With SevenNet-l3i5+D3(BJ) (machine-learned potential), we obtain for BaGeAs2O8 [C2/m] (-0.5% biaxial strain in the (001) plane) (remark: without LO-TO splitting) a top zone-centre optical mode of 884 cm^-1.

With PET-OMAD-S (machine-learned potential), we obtain for Ga5P3Sb2 [Imm2] (remark: without LO-TO splitting) a top zone-centre optical mode of 360 cm^-1.